Computed values

Calculations on cubic V$_{12}$Cr$_{2}$SiGe (No. 202) with r2SCAN meta-GGA yield a mean atomic volume of 13 Å3/atom.
With DFT-LDA, we obtain for cubic Cs$_{2}$TaBr$_{6}$ (No. 225) a mean atomic volume of 31 Å3/atom.
With DFT-LDA, we obtain for B2 IrAl (+2% uniaxial deformation along [110]) a mean atomic volume of 13 Å3/atom.
Calculations on orthorhombic BaSr$_{3}$SeTe$_{3}$ (No. 38) ((010) plane strained biaxially by +1%) with DFT (PBEsol) yield a mean atomic volume of 37 Å3/atom.